Formula & Symmetry & Functional & Electron density-of-states effective mass [m₀] & Effective density of states in the conduction band at 300 K [cm⁻³] & Spacing of the two lowest CBs [eV] & Hole effective mass [m₀] & Density of states effective mass of holes [m₀] & N_V (300 K) [cm⁻³] & expt. \\
\hline
copper(I) bromide-IV & P4/nmm & r2SCAN+rVV10 & 0.27 & 3.4e+18 & 2.87 & 1.5 & 3.0 & 1.3e+20 & CuBr (F-43m): hole mass = 1.4 m_e (weighted average) \\